DFT results

TiMo2S6 [P-31m] by HSE06 -> computed Eg 0.0 eV
MgSc4InC2 [P-6m2] by PET-OMat-S (machine-learned potential) -> V/N 19 Å3/atom
Zr5TiGa2C2 [Amm2] by r²SCAN -> B0 140 GPa
K2CaCd2Te4 [C2/m] by HSE06 -> ⟨dNN⟩ (Ca site, 10-fold coordination) 3.467 Å
Ta3NbRu2 [C2/m] by PBEsol -> V/N 16 Å3/atom
PbNb2O6 [Pmma] by M06-SX -> optical absorption threshold at 10 per micron 4.526 eV, reflectance (589 nm) 16.00 %, refractive index at 589 nm 2.333, extinction coefficient k at 589 nm 0.000, refractive index at 193 nm 2.701, extinction coefficient k at 193 nm 1.588; vs experiment: PbNb2O6 (phase not stated): refractive index 2.6 (at 671 nm, greatest principal value)
CoRh6Pd [P4/mmm] by HISS -> mean density of states in a window of roughly ±0.4 eV centred on EF 0.582 states/eV per atom, spin polarization ratio near the Fermi energy -14.66 %, maximum spin magnetic moment on a single atom 2.624 μ_B
CoNi3Se4 [P-43m], -0.5% isotropic strain within the (110) plane by PBEsol -> total magnetic moment per atom 0.2 μ_B/atom
TiAl3-type VPt3, -2% [001] uniaxial strain by MEAM (force field) -> E(ε) − E(0) 6.663 meV per atom, uniaxial stress (tension positive) -8.002 GPa
V7Rh [I4/mmm], -3% biaxial strain in the (001) plane, other dimensions held by LDA (remark: doubtful: the average over energy may be far from the value at the Fermi level itself, and can even change the other way) -> mean density of states in a window of roughly ±0.2 eV centred on EF 0.800 states/eV per atom
Fe2Si [P-3m1] by MS1 (remark: doubtful) -> total magnetic moment per atom 0.7 μ_B/atom
C34H42N6NiS4 [P-1], at a pressure of 1.5 GPa by rVV10 (remark: doubtful: the cell isn't fully relaxed) -> minimum optical phonon frequency ω_min at the Γ point (imaginary modes negative) 36.40 cm⁻¹
TaPt2Al3 [P4/mmm] by PET-OMat-S (machine-learned potential) -> minimum optical phonon frequency ω_min at the Γ point (imaginary modes negative) 50.90 cm⁻¹
BaSrSbBr [R3m] by PBEsol+D3(BJ) -> electron band mass 0.35 m_e
VFe2Al [Fm-3m], -1% biaxial strain in the (001) plane by LDA -> mean density of states in a window of roughly ±0.2 eV centred on EF 0.119 states/eV per atom, E(ε) − E(0) 3.643 meV per atom, ⟨σ∥⟩ (tension positive) -5.429 GPa
VNi [P4/nmm] by AM05 (remark: doubtful: it includes the strain energy of another functional's geometry) -> heat of formation -0.2 eV/atom